Simulation summary

Task: estimate the DFT-PBEsol result for GaSb in Cmcm, #63 (on the lattice of InSb).
Answer: density of states within about 0.4 eV of the Fermi level 0.481 states/eV per atom

Q: What does PBE+D3(BJ) give for In3GaSe2S2 in P3m1, #156?
A: The hole mass (harmonic mean over directions) is 0.211 m_e.

Task: estimate the mBJ result for Si2GeO6 in C2, #5 (remark: doubtful).
Answer: hole mass (harmonic mean over directions) 4.275 m_e

Q: What does DFT-PBEsol give for LiScF4 in R-3m, #166?
A: The volume is 11 Å³/atom.

Task: estimate the vdW-DF-C09 result for WMoO5 in Amm2.
Answer: density of states within about 0.2 eV of the Fermi level 0.290 states/eV per atom

Task: estimate the DFT (r2SCAN) result for Pb2ZrSnO6 in Amm2, #38.
Answer: hole mass (harmonic mean over directions) 0.663 m_e

Task: estimate the DFT-PBEsol result for shandite-type Ni3Sn2S2 in R-3m, #166 (at 20 GPa).
Answer: density of states within about 0.2 eV of the Fermi level 0.440 states/eV per atom

Q: What does r²SCAN+rVV10 give for CaCNi3 in Pm-3m, #221 (remark: doubtful: it includes the strain energy of another functional's geometry)?
A: The formation energy is 0.0 eV/atom.

Task: estimate the DFT-PBEsol result for Zn6S5Se in P-4m2, #115.
Answer: volume 20 Å³/atom

Task: estimate the DFT-PBEsol result for an atomically thin sheet of HfNbSe2Te2.
Answer: density of states within about 0.2 eV of the Fermi level 0.511 states/eV per atom

Task: estimate the PET-MAD-S 1.6 (machine-learned potential) result for Cs2CuBiCl6 in P4/mmm (remark: without LO-TO splitting).
Answer: highest zone-center phonon 232 cm-1

Q: What does revPBE give for Sc2GaN3 in Immm?
A: The calculated smallest direct gap is 1.783 eV.

Q: What does rev-vdW-DF2 give for Sc2Ge2Te5 in P-3m1, #164 (+2.4% biaxial strain in the (0001) plane, other dimensions held)?
A: The energy relative to the unstrained cell is 9.019 meV/atom and the mean in-plane stress, positive in tension is 2.064 GPa.

Task: estimate the DFT-PBE result for LaAgPbSb in P4/nmm, #129 (+3% biaxial strain in the (110) plane).
Answer: strain normal to the (110) plane -2.204 %

Task: estimate the DFT-PBEsol result for BaSrZrTiO6 in Pmm2, #25.
Answer: electron effective mass 0.62 m_e

Q: What does DFT-PBE give for Hf2MoMnAl2 in Amm2, #38?
A: The density of states within about 0.4 eV of the Fermi level is 0.833 states/eV per atom, the spin polarisation near the Fermi level is -3.24 % and the largest spin moment on one atom is 2.481 μB.

Task: estimate the PET-OMat-S (machine-learned potential) result for CoPd2Si6 in I4/mmm.
Answer: volume 15 Å³/atom

Q: What does MACE-MPA-0 (machine-learned potential) give for MnN in Fm-3m, #225 (remark: not the ground state)?
A: The shear modulus (Hill average) is 68.07 GPa, the Young's modulus (Hill average) is 165.8 GPa, the elastic constant C11 is 176.6 GPa, the elastic constant C12 is 58.57 GPa, the elastic constant C44 is 74.89 GPa and the Poisson's ratio (Hill average) is 0.218.

Q: What does AM05 give for skutterudite IrSb3 (-2.4% uniaxial strain along [111], other dimensions held)?
A: The energy relative to the unstrained cell is 8.555 meV/atom and the uniaxial stress, positive in tension is -4.630 GPa.

Q: What does DFT (r2SCAN) give for Fe2CoNi in P4/mmm, #123 (-2.25% biaxial strain in the (001) plane)?
A: The density of states within about 0.2 eV of the Fermi level is 1.025 states/eV per atom, the mean Fermi velocity is 3.021 10⁵ m/s, the spin polarisation near the Fermi level is -74.40 % and the largest spin moment on one atom is 3.084 μB.

Task: estimate the optB88-vdW result for Ta2O5 in C2/m (-0.5% biaxial strain in the (001) plane).
Answer: energy relative to the unstrained cell 0.882 meV/atom and mean in-plane stress, positive in tension -2.128 GPa

Task: estimate the GW (G₀W₀@PBE) result for Mg2SnSiN4 in I-4, #82.
Answer: calculated band gap 3.6 eV

Task: estimate the DFT-PBE result for GaAl5N6 in P31m, #157 (+2% biaxial strain in the (11-20) plane, other dimensions held).
Answer: energy relative to the unstrained cell 11.77 meV/atom and mean in-plane stress, positive in tension 8.482 GPa

Q: What does DFT (r2SCAN) give for an atomically thin sheet of SnGeRhVTe6 (+2.4% biaxial strain in its plane)?
A: The largest spin moment on one atom is 1.907 μB.